r2SCAN run on amorphous In-Ga-Zn oxide (In:Ga:Zn = 1:2:1), O atom (bonded to 1 In and 2 Ga; 3.06 Å from the defect) at an O vacancy holding two H (charge +2; as one H on metal and a hydroxyl; the missing O was bonded to 2 Ga and 1 Zn; nearest metals Ga at 1.6 Å, Zn at 2.7 Å, Ga at 2.8 Å, Ga at 2.8 Å and Ga at 3.1 Å) (remark: such values missed their lab check; a learned potential made the glass) finished: oxygen-17 quadrupolar coupling C_Q = 4.78 MHz, EFG asymmetry parameter η = 0.86
RPBE//r2SCAN+rVV10 run on (110) surface of ZnF2, ligand transfer F* + BBr3 → Br* + BFBr2, which hands Br to a top Zn atom (originally bonded to 5 F), 1.65 nm² cell (remark: not checked against measurements) finished: ΔE of the deepest bound state found vs. the separated reactants = -0.54 eV
r2SCAN run on amorphous oxide with a metal composition of In:Ga:Zn = 2:3:1, O atom (bonded to 2 Ga and 1 Zn; to 3 Ga without the defect; 2.34 Å from the defect) at an O vacancy (charge +2; the missing O was bonded to 2 In, 1 Ga and 1 Zn; nearest metals In at 2.0 Å, Zn at 2.0 Å, In at 2.4 Å, Ga at 2.6 Å and Ga at 3.6 Å) (remark: such values missed their lab check; a learned potential made the glass) finished: oxygen-17 quadrupolar coupling C_Q = 3.92 MHz, EFG asymmetry parameter η = 0.36
HSE06 run on interstitial H near the interface of SiO2 on relaxed Si0.25Ge0.75(001), 0.4 Å into the Si0.25Ge0.75 from interface 1, bonded to 2 Si at charge +1, bonded to 1 Si at charge -1 (remark: one site in one model; shallow levels aren't counted; its rebonding leaves an atom further out short of a bond) finished: stable charge state q at E_F = E_V (Si0.25Ge0.75) = 1 e, stable charge state at the CBM of Si0.25Ge0.75 = -1 e
rev-vdW-DF2 run on bare Mo(110), band of the in-plane vibration of H bonded to three Mo (mixed with the bend of CH bonded to two C and Mo; the higher in wavenumber of 2 such; one mode per cell) at the reacting site after the step C5H5* → C5H4* + H* (earlier: Cp is adsorbed alone), 1.1 nm² cell (remark: not checked against measurements; the product may have lower forms) finished: IR intensity per cell from the dynamic dipole normal to the surface = 0.5 km/mol
HSE06 on r2SCAN geometries run on α-Ga2O3:Ge (R-3c) with Ge_Ga on 3.12% of Ga sites, 1.3×10²¹ cm⁻³, periodic array of neutral dopants, at the undoped r2SCAN lattice, no spin-orbit coupling (remark: not checked against measurements) finished: number of conduction electrons per impurity atom = 1, theoretical undoped host band gap = 4.616 eV
rev-vdW-DF2 run on the reaction cyclo[CCHCHCHCH]* → CHCHCHCHC* on Si-terminated hexagonal MoSi2(10-11) (remark: not checked against measurements) finished: reaction energy E_rxn, non-interacting separate adsorbates = -0.22 eV
LAK on r2SCAN geometries run on amorphous In-Ga oxide (In:Ga = 1:5), Ga atom (bonded to 4 O; 3.23 Å from the defect) at interstitial H (charge -1; as a hydroxyl; nearest metals Ga at 2.3 Å, Ga at 2.7 Å, Ga at 2.7 Å, Ga at 2.7 Å and In at 2.8 Å) (remark: such values missed their lab check; a learned potential made the glass; metals trap two of the electrons, and in HSE06 such forms are almost never as stable as charge +1; includes a lasting rearrangement of the glass) finished: quadrupole interaction constant C_Q of the ⁷¹Ga nucleus = 14.3 MHz
HSE06 on r2SCAN geometries run on amorphous In-Ga-Zn oxide (In:Ga:Zn = 5:1:3), In atom (bonded to 5 O; 3.27 Å from the defect) at interstitial H (charge -1; as a hydroxyl; nearest metals In at 2.3 Å, Zn at 2.5 Å, In at 2.5 Å, In at 2.7 Å and Zn at 3.0 Å) (remark: such values missed their lab check, which had only other elements; a learned potential made the glass; metals trap two of the electrons, and in HSE06 such forms are almost never as stable as charge +1; includes a lasting rearrangement of the glass) finished: ¹¹⁵In quadrupolar coupling constant C_Q = -212 MHz
harmonic transition-state theory on rev-vdW-DF2 run on reaction Ir(MeCp)(cod)* → Ir(cyclo[CCH2CH2CHCHCH2CH2CH])(MeCp)* + H* on Ir(111) precovered with 3.7 NH per nm², 1.61 nm² cell, cod: 1,5-cyclooctadiene (remark: this method missed its lab check on clean surfaces' barriers; the layer has a lower arrangement that the search missed; the search may have missed a lower arrangement of the layer; may be too fast, as any rise to the separated fragments isn't counted) finished: log₁₀ of the forward rate constant k_f (s⁻¹) at 200 °C = 3.3, log₁₀ of the forward rate constant k_f (s⁻¹) at 300 °C = 5.0, log₁₀ of the forward rate constant k_f (s⁻¹) at 400 °C = 6.2
r2SCAN run on a-GaZnO (Ga:Zn = 1:5), O atom (neighbours Zn at 1.82 Å (which has 3 O), Zn at 1.94 Å (4 O), Zn at 1.94 Å (4 O); 3.07 Å from the defect) at an O vacancy with one H 2.4 Å away (charge 0; as H on metal; the missing O was bonded to 1 Ga and 3 Zn; the metals nearest to the vacant site are Ga at 1.7 Å, Zn at 2.1 Å, Zn at 2.1 Å, Zn at 2.5 Å and Ga at 3.2 Å) (remark: not checked against measurements; a learned potential made the glass; this form is never the stable one in HSE06) finished: ¹⁷O Fermi contact term = -34.7 MHz, principal ¹⁷O hyperfine coupling constant of smallest magnitude = -24.7 MHz, oxygen-17 principal hyperfine parameter A of intermediate magnitude = -24.9 MHz, ¹⁷O HFC tensor principal value of greatest magnitude = -54.5 MHz
r2SCAN run on HZO (HfZrO4) (Pc), tungsten atom occupying a hafnium lattice site next to a magnesium atom occupying a hafnium lattice site, an ordered alloy, in its lowest form at each charge (remark: its two charges lie on unlike sites or axes; not checked against measurements) finished: (0/-) charge transition level above the VBM = 2.82 eV, pressure coefficient of ε(0/-1) − E_V = 4 meV/GPa, d(E_C − E_T)/dp, 0/-1 level = 9 meV/GPa